Simulation summary

## Bi2Te3 (space group R-3m), ultrathin sheet, 3-layer
r²SCAN+D3(BJ) results
ionization potential: 5.0 eV
experimental value: Bi2Te3 (R-3m): ionisation energy = 5.3 eV (photoemission threshold)

## InGaAlP3 (space group Imm2), (010) facet, film thickness 4.0 Å
BLYP+D3 results
ionization potential: 5.0 eV

## PtSiSe2TeS (space group Cm), ultrathin sheet, 1 layer thick
PBE+D3(BJ) results
remark: doubtful
ionization potential: 5.7 eV

## Nb2O5 (space group Pmmn), (010) facet, film thickness 12.9 Å
PBE0@PBE results
ionization potential: 7.4 eV
experimental value: Nb2O5 (phase not stated): ionisation energy = 7.79 eV

## GeSiO4 (space group Cmmm), (100) surface, 15.2 Å film
DFT (r2SCAN) results
ionization potential: 8.3 eV

## In2GaAs2Sb (space group Imm2), (100) surface, 8.6 Å film
HSE03 results
ionization potential: 5.1 eV

## 4H-Ge (space group P6_3/mmc), (0001) facet, hydrogen-terminated film, 19.7 Å thick
DFT-PBE results
ionization potential: 4.2 eV

## rhombohedral LaAlO3, (11-20) facet, film thickness 5.4 Å
DFT-PBEsol results
ionization potential: 5.9 eV